- Sr4Bi3 (I-43d), +2.4% uniaxial strain along [111]: LAK (remark: doubtful) density of states within about 0.4 eV of the Fermi level 0.553 states/eV per atom
- Ta2MoWS8 (No. 156): DFT (r2SCAN) density of states within about 0.4 eV of the Fermi level 0.313 states/eV per atom
- Zn5Fe5CdCa (No. 156): WC density of states within about 0.4 eV of the Fermi level 0.719 states/eV per atom, spin polarisation near the Fermi level -38.82 %, largest spin moment on one atom 2.386 μB
- W2Ta2S5Se3 (No. 8), +3% (100) biaxial strain: RPBE density of states within about 0.4 eV of the Fermi level 0.391 states/eV per atom
- Mn5C2 (No. 15): DFT (r2SCAN) density of states within about 0.4 eV of the Fermi level 1.097 states/eV per atom
- NbMoN2 (Pnnm): rev-vdW-DF2 density of states within about 0.4 eV of the Fermi level 0.433 states/eV per atom
- VHf3O8 (No. 12): DFT-PBEsol (remark: doubtful) density of states within about 0.4 eV of the Fermi level 0.278 states/eV per atom, spin polarisation near the Fermi level 99.17 %
- 1T'-molybdenum ditelluride, -1% [010] uniaxial strain: r2SCAN+D3(BJ) density of states within about 0.4 eV of the Fermi level 0.300 states/eV per atom, energy relative to the unstrained cell 0.525 meV/atom, uniaxial stress, positive in tension -0.702 GPa
- Hf3Sn3P5N3 (No. 174), lattice fixed to that of Sn3Ge3P5N3: DFT (r2SCAN) density of states within about 0.4 eV of the Fermi level 0.153 states/eV per atom
- Al3Ga3N5As (No. 8), +1% (010) biaxial strain: DFT-PBE density of states within about 0.4 eV of the Fermi level 0.054 states/eV per atom, energy relative to the unstrained cell 1.717 meV/atom, mean in-plane stress, positive in tension 2.146 GPa
- MoTaV2O8 (No. 65): BLYP density of states within about 0.4 eV of the Fermi level 0.482 states/eV per atom, spin polarisation near the Fermi level 70.54 %, largest spin moment on one atom 1.508 μB
- nickel cobalt sulfide (No. 227), +3% [001] uniaxial strain: SCAN density of states within about 0.4 eV of the Fermi level 0.497 states/eV per atom